Computed values

## Al self-diffusion along the Σ11 (332)[1-10] symmetric tilt grain boundary in fcc Al
RPBE results
remark: the same calculation in r2SCAN missed its lab check; may depend on the cell's width
Em(Al_i) along [11-3], self-interstitial: 0.70 eV